| Crystal | Space group | System | Method | Remark | Result |
|---|---|---|---|---|---|
| La₈Ag₂Al | C2/m | (1 1 0) surface, d_slab = 14.8 Å | HSE06 | - | calculated VBM–CBM gap 0.00 eV |
| MnTiF6 | R-3 | neutral Ti vacancy, 32-atom cell | r2SCAN | - | M_tot per cell 16 μ_B; maximum local spin moment 4.067 μ_B |
| HgZn₄S₂Te₃ | Cm | (0 1 0) surface, d_slab = 4.1 Å | PBEsol | - | surface formation energy 0.24 J/m² |
| HfAg | P4/nmm | - | LDA | doubtful: it includes the strain energy of another functional's geometry | formation energy from the elements -0.14 eV per atom |
| Co3PtCu3 | R3m | (11-20) surface, 6.4 Å film | vdW-DF2 | - | electron work function 5.04 eV |
| CaLaSe2 | I41/amd | P substituting for Se, 1 in 16 | r2SCAN | - | substitution energy E_sub 0.66 eV |
| CsRb₃Sr₄Sb₄ | I4mm | - | PET-OMAD-S (machine-learned potential) | - | G_Hill 6.57 GPa; E_VRH 17.33 GPa; maximum zone-centre vibrational frequency of the computational cell 149.7 cm-1; alloy formation enthalpy from the P4/nmm parent compounds RbSrSb and CsSrSb 0.699 meV per atom; Poisson's ratio (Voigt–Reuss–Hill average) 0.319; vL (polycrystal) 2.553 km/s |
| Cd₅ZnTe₆ | P31m | (101̄0) surface, d_slab = 20.4 Å | r²SCAN+rVV10 | doubtful: it includes the strain energy of another functional's geometry | surface formation energy 0.34 J/m² |
| TiTa₂W₃ | P4/mmm | point defect Hf(Ta), substituted fraction x = 1/8 | r²SCAN+SOC | - | mean density of states in a window of roughly ±0.4 eV centred on EF 1.087 states/eV per atom |
| PdPt₃Ge₂ | Pmc2₁ | - | optB88-vdW | - | cell volume per atom 16.2 A^3/atom |
| Cs₄Ga₂H₈ClF | I4/mmm | - | DD-r²SCANH | - | calculated VBM–CBM gap 3.17 eV |
| PtAg₁₅ | P6̄m2 | neutral point defect V(Ag) (site 2 of 5), supercell size: 32 atoms, chemical potential limit: Pt-rich | SG4 | doubtful: it includes the strain energy of another functional's geometry | E_f 0.90 eV |